At the optB88-vdW on rev-vdW-DF2 geometries level, an ordered monolayer of the phosphonic acid C10H6F17O3P (R-PO(OH)2 → RPO3H* + ½ H2, R = 1H,1H,2H,2H-perfluorodecyl) on pristine Ni(111) (coverage 2.75 molecules nm⁻², 1 per surface cell) (remark: this kind of calculation missed its lab check; such changes were mostly too negative; noisy by about 0.05 eV) shows a ΔWF upon coating of 0.01 eV.
According to optB88-vdW on rev-vdW-DF2 geometries, an ordered monolayer of the alkyne C14H26 (R-C≡CH → RCC* + ½ H2, R = dodecyl) on bare Ag(111) (5.56 molecules per nm², 2 per cell) (remark: this kind of calculation missed its lab check; such changes were mostly too negative; noisy by about 0.05 eV) has a ΔWF upon coating of -1.64 eV.
According to r²SCAN+rVV10 on rev-vdW-DF2 geometries, an ordered monolayer of the carboxylic acid C8H8O2 (R-COOH → RCOO* + ½ H2, R = benzyl) on bare Cu(111) (3.64 molecules per nm², 1 per cell) (remark: this kind of calculation missed its lab check; such changes were mostly too negative) has a ΔWF upon coating of -0.69 eV.
According to BEEF-vdW on rev-vdW-DF2 geometries, an ordered monolayer of the alcohol C8H18O (R-OH → RO* + ½ H2, R = octyl) on pristine Al(111) (coverage 4.84 molecules nm⁻², 1 per surface cell) (remark: this kind of calculation missed its lab check; such changes were mostly too negative; a thicker slab binds a little more weakly) has a ΔWF upon coating of -2.22 eV.